DFT results

Crystal; System; Functional; d(Al-N) of the new bond, product [Å]; d(Cl-In) of the new bond, product [Å]
clean InN(000-1) with a 2×2 In-adatom reconstruction; "reaction AlCl3(g) → AlCl2* + Cl* (dissociative adsorption; AlCl2 goes to the N rest atom and Cl to the In adatom) at an adatom and the nearest rest atom (bare In and bare N), in-plane supercell area 1.30 nm²"; r2SCAN+rVV10; 1.86; 2.33